Calculated properties

[LDA] ScGe2SbTe5 in P3m1, +0.75% biaxial strain in the (0001) plane: theoretical minimum direct band gap = 0.397 eV
[rev-vdW-DF2] BiSn2Sb3Te8 in Cm: shortest bond length from Te to its first coordination sphere = 3.004 angstrom, longest Te–neighbour distance in the first coordination sphere = 3.250 angstrom
[PBE+D3(BJ)] HfSSe in P-3m1, P-3m1 chemical order, 38% hetero-pairs: atomic volume = 23 Å³/atom
[LDA] Ge2C in Imm2: atomic volume = 14 Å³/atom
[r²SCAN] TaNbAsP in Cm: shortest bond length from P to its first coordination sphere = 2.521 angstrom, longest P–neighbour distance in the first coordination sphere = 2.567 angstrom
[PBEsol+D3] AlGaS3 in Cm (remark: doubtful): reciprocal of the direction-averaged inverse hole effective mass = 1.042 mₑ
[PBEsol] ScPO4 in I-4 (remark: doubtful): effective mass of electrons = 5.51 mₑ
[GFN1-xTB (tight binding)] GeSi7 in Pm, +3% shear strain between [010] and [100]: energy relative to the unstrained structure = 2.089 meV/atom, shear stress = 0.998 GPa
[r²SCAN] As2GaAlN4 in P3m1 (remark: doubtful: the gap is so narrow that the bands may be inverted): reciprocal of the direction-averaged inverse hole effective mass = 1.208 mₑ
[MACE-MPA-0 (machine-learned potential)] Sn3Sr2BaO9 in P4/mmm, (001) biaxial strain, ε = +1.5%: atomic volume = 14 Å³/atom
[PBEsol] tetragonal hafnium(IV) oxide, +1.5% strain applied along the [001] axis (remark: doubtful): static dielectric constant = 77; vs experiment: HfO2 (phase not stated): static permittivity 25 (gate dielectric)
[r²SCAN] AlInZnO4 in Imma, -4.5% strain applied along the [010] axis: cell parameter a = 5.926 angstrom, lattice parameter b = 5.845 angstrom, lattice parameter c = 8.764 angstrom, density = 5.933 g/cm^3, mean nearest-neighbour (NN) spacing = 1.965 angstrom, shortest bond length from O to its first coordination sphere = 1.911 angstrom